Q: What does rev-vdW-DF2 give for Al(CH3)Cp adsorbed on Al-terminated RuAl(100)?
A: The d(Al_ads–Ru_surf), shortest is 2.53 angstrom, the shortest adsorbate-surface Al-Al bond length is 2.54 angstrom, the d(C_ads–Al_surf), shortest is 2.24 angstrom, the maximum Al-C bond length within the adsorbate is 2.15 angstrom and the longest intra-adsorbate C-C bond length is 1.61 angstrom.